DFT results

Calculations on InGaSeS2 (Cmc21) with r²SCAN+rVV10 yield a hole density of states mass of 2.3 m_e, an effective density of valence states at 300 K of 8.5e+19 per cm³ and a distance to the next valence band of 0.17 eV.
With r²SCAN+rVV10, we obtain for monoclinic LaTbNBr3 (C2/m) a hole density of states mass of 6.3 m_e, an effective density of valence states at 300 K of 3.9e+20 per cm³ and a distance to the next valence band of 0.32 eV.
Calculations on NbO2Br (Pnma) with r²SCAN+rVV10 yield a hole density of states mass of 3.5 m_e, an effective density of valence states at 300 K of 1.7e+20 per cm³ and a distance to the next valence band of 0.00 eV.
With r²SCAN+rVV10, we obtain for orthorhombic NaB3H8 (Pmmn) a hole density of states mass of 4.2 m_e, an effective density of valence states at 300 K of 2.2e+20 per cm³ and a distance to the next valence band of 0.00 eV.
With r²SCAN+rVV10, we obtain for orthorhombic ZrSnS4 (Pmn2_1) a hole density of states mass of 2.9 m_e, an effective density of valence states at 300 K of 1.2e+20 per cm³ and a distance to the next valence band of 0.10 eV.
Calculations on monoclinic S5I2O18 (C2/c) with r²SCAN+rVV10 yield a hole density of states mass of 10 m_e, an effective density of valence states at 300 K of 8.5e+20 per cm³ and a distance to the next valence band of 0.00 eV.
With r²SCAN+rVV10, we obtain for monoclinic CdSnCl4 (P2/m) a hole density of states mass of 3.9 m_e, an effective density of valence states at 300 K of 1.9e+20 per cm³ and a distance to the next valence band of 1.38 eV.
With r²SCAN+rVV10, we obtain for monoclinic ordered Ga0.5Al0.5F2 (C2/m) a hole density of states mass of 6.9 m_e, an effective density of valence states at 300 K of 4.5e+20 per cm³ and a distance to the next valence band of 1.01 eV.
With r²SCAN+rVV10, we obtain for monoclinic C14H42CdN4O16 (C2) a hole density of states mass of 5.3 m_e, an effective density of valence states at 300 K of 3e+20 per cm³ and a distance to the next valence band of 0.14 eV.
Calculations on monoclinic ordered RhSBr0.5Cl0.5 (Cm) with r²SCAN+rVV10 yield a hole density of states mass of 2.8 m_e, an effective density of valence states at 300 K of 1.2e+20 per cm³ and a distance to the next valence band of 0.28 eV.
With r²SCAN+U+rVV10, we obtain for triclinic MnPO3F·2H2O (P-1) a hole density of states mass of 10 m_e, an effective density of valence states at 300 K of 8.3e+20 per cm³ and a distance to the next valence band of its spin of 0.00 eV.
Calculations on NaAuCl6 (C2/m) with r²SCAN+rVV10 yield a hole density of states mass of 5.7 m_e, an effective density of valence states at 300 K of 3.4e+20 per cm³ and a distance to the next valence band of 0.24 eV.
With r²SCAN+rVV10, we obtain for monoclinic GdDyBr6 (C2) a hole density of states mass of 1.4 m_e, an effective density of valence states at 300 K of 4.1e+19 per cm³, a distance to the next valence band of its spin of 0.14 eV and a distance to the valence top of the other spin of 0.10 eV.
Calculations on monoclinic LiVO2Cl2 (P2_1) with r²SCAN yield a hole density of states mass of 6.3 m_e, an effective density of valence states at 300 K of 4e+20 per cm³ and a distance to the next valence band of 0.00 eV.
With r²SCAN+U+rVV10, we obtain for Cr2MoO8 (Cm) a hole density of states mass of 17 m_e, an effective density of valence states at 300 K of 1.7e+21 per cm³ and a distance to the next valence band of its spin of 0.03 eV.
Calculations on monoclinic NaSnBrCl2 (P2_1/m) with r²SCAN+rVV10 yield a hole density of states mass of 5.6 m_e, an effective density of valence states at 300 K of 3.3e+20 per cm³ and a distance to the next valence band of 0.00 eV.